Computed values

With r2SCAN meta-GGA, we obtain for Cs₂KRbS₂ [P4̄m2, No. 115] a formation energy of -1.2 eV per atom.
Calculations on Nb2S5 [C2/c] with r2SCAN meta-GGA yield a formation energy of -0.9 eV per atom.
Calculations on Y₂RuFeZn [Imm2, No. 44] with PET-OMat-S (machine-learned potential) yield a formation energy of -0.2 eV per atom.
Calculations on Sc2In3AlN6 [C2/m] with DFT-LDA (remark: doubtful: it includes the strain energy of another functional's geometry) yield a formation energy of -1.2 eV per atom.
Calculations on RbSrCO3F [P-6m2] with r2SCAN meta-GGA yield a formation energy of -2.6 eV per atom.
Calculations on Ta5Pd2 [I4/mmm] with MACE-MPA-0 (machine-learned potential) yield a formation energy of -0.2 eV per atom.
Calculations on RbIrS2 [R-3m] with MACE-MPA-0 (machine-learned potential) yield a formation energy of -0.4 eV per atom.
With PBEsol+D3(BJ), we obtain for SrMg2S3 [P-3m1] a formation energy of -1.8 eV per atom.